DFT results

According to HISS, H_i in a-In-Ga-Sn-O (In:Ga:Sn = 4:1:1) (sample #1 (155 atoms), Fermi level at the CBM, relative to ½H2) (remark: a learned potential made the glass; the activation energy is too high, to judge by measurements on In-Ga-Zn oxides) has a formation plus migration energy for long-range diffusion, from the lowest-energy site, charge state +1 of 0.28 eV.
According to hybrid DFT (HSE06), H_i in a-In-Si-Zn-O (In:Si:Zn = 3:1:2) (sample-averaged, EF = CBM, ½H2 reference) (remark: a learned potential made the glass; the activation energy is too high, to judge by measurements on In-Ga-Zn oxides) has a formation plus migration energy for long-range diffusion, from the lowest-energy site, charge state +1 of 0.24 eV.
At the HISS level, H_i in a-In-Ga-Zn-O (In:Ga:Zn = 1:1:4) (sample #5 (156 atoms), Fermi level at the CBM, relative to ½H2) (remark: a learned potential made the glass; the activation energy is too high, to judge by measurements) shows a formation plus migration energy for long-range diffusion, from the lowest-energy site, charge state +1 of 0.77 eV.
At the DD-PBE0 level, H interstitial in amorphous Sn-Zn-O (Sn:Zn = 1:1) (sample #2 (155 atoms), Fermi level at the CBM, relative to ½H2) (remark: a learned potential made the glass; the activation energy is too high, to judge by measurements on In-Ga-Zn oxides) shows a formation plus migration energy for long-range diffusion, from the lowest-energy site, charge state +1 of 0.24 eV.
At the DFT (r2SCAN) level, interstitial H in amorphous In-W oxide (In:W = 5:1) (mean over samples, Fermi level at the conduction band minimum, against ½H2) (remark: a learned potential made the glass; the activation energy is too high, to judge by measurements on In-Ga-Zn oxides) shows a formation plus migration energy for long-range diffusion, from the lowest-energy site, charge state +1 of 0.30 eV.
According to HSE06 (relaxed in HSE06), hydrogen interstitial (H_i) in a-InGaZnO4 quenched at a rate of 270 K/ps (sample #3 (168 atoms), Fermi level at the CBM, relative to ½H2) (remark: a learned potential made the glass; the activation energy is too high, to judge by measurements) has a formation plus migration energy for long-range diffusion, from the lowest-energy site, charge state +1 of 0.27 eV.
According to HSE06 (relaxed in HSE06), H_i in a-In-Sn-Zn-O (In:Sn:Zn = 4:1:1) (sample #1 (150 atoms), Fermi level at the CBM, relative to ½H2) (remark: a learned potential made the glass; the activation energy is too high, to judge by measurements on In-Ga-Zn oxides) has a formation plus migration energy for long-range diffusion, from the lowest-energy site, charge state +1 of -0.13 eV.
At the HSE06 (relaxed in HSE06) level, H_i in a-In-Ga-Mg-O (In:Ga:Mg = 1:1:1) (sample #1 (154 atoms), Fermi level at the CBM, relative to ½H2) (remark: a learned potential made the glass; the activation energy is too high, to judge by measurements on In-Ga-Zn oxides; corrected for the glass's own relaxation) shows a formation plus migration energy for long-range diffusion, from the lowest-energy site, charge state +1 of 0.74 eV.
At the hybrid DFT (HSE06) level, H interstitial in amorphous In2O3 (sample #6 (180 atoms), Fermi level at the CBM, relative to ½H2) (remark: a learned potential made the glass; the activation energy is too high, to judge by measurements) shows a formation plus migration energy for long-range diffusion, from the lowest-energy site, charge state +1 of -0.31 eV.